DFT results

At the DFT-r2SCAN level, cubic lithium tetrahydridoberyllate (Fd3̄m) shows a total (electronic + ionic) dielectric constant of 8.6.
When BaTiO3 (perovskite, P4mm) is measured, the static permittivity is 1700 (ceramic). According to DFT-r2SCAN, cubic barium metatitanate (I4̄3m) has a total (electronic + ionic) dielectric constant of 54.4.
At the DFT-r2SCAN level, orthorhombic sodium tetrathioarsenate (Pmn2₁) shows a total (electronic + ionic) dielectric constant of 5.5.
At the r2SCAN+rVV10 level, calcite-type aluminium orthoborate shows a total (electronic + ionic) dielectric constant of 8.0.
According to DFT-r2SCAN, trigonal MgCaN₂H₂ (P3m1) has a total (electronic + ionic) dielectric constant of 11.5.
At the DFT-HSE06 level, rhombohedral WNbLiO₆ (R3) shows a total (electronic + ionic) dielectric constant of 34.0.
At the DFT-r2SCAN level, trigonal Cu₂ThP₂ (P3̄m1) shows a total (electronic + ionic) dielectric constant of 29.7.
In the lab, CaSO4 (anhydrite, Cmcm) shows a static permittivity of 6.5. According to DFT-r2SCAN, orthorhombic anhydrous calcium sulfate (I222) has a total (electronic + ionic) dielectric constant of 6.3.